Computed values

HfTeSe2S2 (space group P-1)
functional: TASK
computed band gap: 1.3 eV

orthorhombic Sn3SiO8 (space group Cmmm)
functional: r2SCAN+D3(BJ)
volume: 11 Å³/atom

tetragonal Mg2La2Pd (space group I4/mmm)
functional: PBEsol
lowest optical phonon at the zone centre (negative if imaginary): 50.32 cm⁻¹

TiPt2S3Se3 (space group P3m1), -4.5% biaxial strain in the (0001) plane
functional: r2SCAN+rVV10
density of states within about 0.2 eV of the Fermi level: 0.086 states/eV per atom